Simulation summary

[DFT-PBE] tetragonal WSi2(100) (space group I4/mmm), d_slab = 6.5 Å: average distance from each atom to its closest neighbor = 2.555 angstrom, distance between the top and bottom atomic planes of the slab = 4.791 angstrom, smallest interatomic separation = 2.544 angstrom
[DFT-PBE] InAl3As4 (space group Cm), (010) surface, 10.2 Å film: IP = 5.12 eV
[rev-vdW-DF2] AgCuAs2Te2 (space group Pmn21): theoretical band gap = 0.00 eV
[DFT-r2SCAN] w-BN (space group P63mc), (11-20) surface, 7.6 Å film: IP = 6.89 eV
[GFN1-xTB (tight binding)] Si2GeC (space group I212121): mean atomic volume = 16.6 Å³ per atom
[optB86b-vdW] La2N2IBr, 2D sheet (remark: doubtful): IP = 5.30 eV
[HSE06@PBE] Sb2Te3 (space group Pnma), 2D sheet, 1-layer-thick film: electron affinity (EA) = 3.83 eV
[DFT-PBE] YAlO3 (space group R32), Al-site Sn, 1 out of 8: total magnetic moment per cell = 0.998 μB, highest spin moment of any atom = 0.310 μB
[DFT-PBE] CuPt-ordered InGaP2(11-20) (space group R3m), d_slab = 4.1 Å: surface energy γ = 0.47 J/m2
[DFT-PBE] Pb2SO, 2D sheet (remark: doubtful: the cell and its end members may not have kept one structure): mixing energy relative to isostructural PbO and PbS sheets = 259.7 meV per atom
[DFT-PBE] TaNbGa6 (space group Cmme): electronic density of states near the Fermi level (within about 0.4 eV) = 0.225 states/eV per atom
[DFT-PBEsol] In3NPAs (space group Imm2): bulk modulus B0 = 77 GPa
[DFT-PBEsol] MoN (space group P63/mmc), W substituting for Mo (site 1 of 2), 1 in 16: electronic density of states near the Fermi level (within about 0.4 eV) = 0.407 states/eV per atom
[DFT-PBE] Pd5InAs (space group P4/mmm), As-site Sb, 1 out of 4: electronic density of states near the Fermi level (within about 0.4 eV) = 0.239 states/eV per atom
[SevenNet-l3i5 (machine-learned potential)] Ba3CdF8 (space group Pm), neutral F vacancy (site 6 of 8), 24-atom host supercell, chemical potentials taken from the elemental phases: defect formation enthalpy ΔHf = 4.88 eV
[vdW-DF-C09] SnC(10-10) (space group P63mc), film thickness: 6.2 Å, termination: H (remark: doubtful: it includes the strain energy of another functional's geometry): surface energy referenced to the bulk and molecular H2 = -0.048 J/m2